DFT results

| Formula | Symmetry | System | Functional | net spin moment [μ_B/atom] |
|---|---|---|---|---|
| Li2VO2F | - | (100) film, about 9 Å thick (on the ordered crystal's own axes), with Ni for the outermost V | DFT-PBEsol | 0.2 |
| TaVTe4Se4 | P2 | - | TPSS | 0.1 |